Formula, Space group, Case, Theory, Remark, Formation energy [eV]
Ga2AlSb3, P3m1, "neutral Ga self-interstitial (Ga_{i}), 24-atom host supercell, chemical potentials taken from the elemental phases", PBE, doubtful, 1.3
Ti2AlN MAX phase, -, "neutral Ti-site vacancy (V_{Ti}), 32-atom host supercell, chemical potentials taken from the elemental phases", r2SCAN, doubtful: it includes the strain energy of another functional's geometry, 3.6
GaAlNAs, R3m, "neutral N-site vacancy (V_{N}), 28-atom host supercell, chemical potentials taken from the elemental phases", PBE, doubtful: it includes the strain energy of another functional's geometry, 0.3
Pt2Ni6GeSi3, Pm, "neutral Si-site vacancy (V_{Si}) (site 2 of 3), 24-atom host supercell, chemical potentials taken from the elemental phases", PBEsol, -, 2.4
Mg2SnSiN4, I-4, "neutral Mg self-interstitial (Mg_{i}), 32-atom host supercell, chemical potentials taken from the elemental phases", MACE-MPA-0 (machine-learned potential), -, 2.6
antiperovskite MgCNi3, -, "neutral Mg-site vacancy (V_{Mg}), 35-atom host supercell, chemical potentials taken from the elemental phases", PBE, -, 2.3
delafossite silver indium oxide, -, "neutral In-site vacancy (V_{In}), 28-atom host supercell, chemical potentials taken from the elemental phases", r²SCAN+D3(BJ), doubtful: it includes the strain energy of another functional's geometry, 8.4
Be2YNbSi2, P-3m1, "neutral Si-on-Nb antisite defect (Si_{Nb}), +2% biaxial strain in the (0001) plane of the ordered structure, 24-atom supercell, referenced to the pure elements", PBEsol, -, 3.2
Si2CGe, Pm, "neutral Ge-site vacancy (V_{Ge}) (site 2 of 2), 32-atom host supercell, chemical potentials taken from the elemental phases", PET-OMAD-S (machine-learned potential), -, 3.0
In3P2Sb, P3m1, "neutral Sb vacancy, 24-atom cell, from the pure elements", PBE, doubtful: it includes the strain energy of another functional's geometry, 1.0
ScAg2Al, Fm-3m, "neutral Al vacancy, 32-atom cell, from the pure elements", PET-MAD-S 1.6 (machine-learned potential), -, 2.0
α-Bi2SeO5, -, "neutral O-site vacancy (V_{O}) (site 1 of 6), 32-atom host supercell, chemical potentials taken from the elemental phases", PBEsol+D3, doubtful: it includes the strain energy of another functional's geometry, 1.9
Hf2N2O, I4/mmm, "neutral N-site vacancy (V_{N}), 25-atom host supercell, chemical potentials taken from the elemental phases", PBEsol, -, 4.4
Mg2CdHgTe4, Pm, "neutral Mg vacancy (site 2 of 2), 32-atom cell, from the pure elements", r2SCAN, -, 4.1
GeSb2Se2Te2, R3m, "neutral Se-site vacancy (V_{Se}) (6-fold site), 28-atom host supercell, chemical potentials taken from the elemental phases", rVV10, -, 1.7
SrPd2As2, P4/nmm, "neutral Pd-site vacancy (V_{Pd}) (4-fold site), 30-atom host supercell, chemical potentials taken from the elemental phases", PBE, -, 1.1
Ru2Cl3Br3, Amm2, "neutral Cl vacancy (site 1 of 2), 32-atom cell, from the pure elements", LDA, doubtful: it includes the strain energy of another functional's geometry, 3.0
Ti2ZrSSe5, P3m1, "neutral S vacancy, 36-atom cell, from the pure elements", PBE+D3(BJ), -, 3.8
TiVO4, P1, "neutral vanadium-on-Ti antisite defect, 36-atom host supercell, chemical potentials taken from the elemental phases", PBEsol, -, 1.9
Ru2Al3, I4/mmm, "neutral Al-site vacancy (V_{Al}) (next to 6 Al and 8 Ru), 45-atom supercell, Ru-rich conditions", PBE, doubtful: it includes the strain energy of another functional's geometry, 3.0
Mg5Zn2O7, C2/m, "neutral O-site vacancy (V_{O}) (next to 4 Mg and 2 Zn), 56-atom host supercell, chemical potentials taken from the elemental phases", MACE-MPA-0 (machine-learned potential), -, 5.9
WSTe, P-6m2, "neutral S-site vacancy (V_{S}), 24-atom host supercell, chemical potentials taken from the elemental phases", PBE, doubtful: it includes the strain energy of another functional's geometry, 3.6
ordered Y5Ge1.5Si1.5, P-62m, "neutral Y self-interstitial (Y_{i}), 32-atom host supercell, chemical potentials taken from the elemental phases", PBE, -, 3.2
ZrTiSe4, P2/m, "neutral Se vacancy (next to 2 Ti and 1 Zr), under +2.4% of biaxial strain in the (100) plane, 24-atom cell, from the pure elements", r2SCAN, doubtful: it includes the strain energy of another functional's geometry, 2.2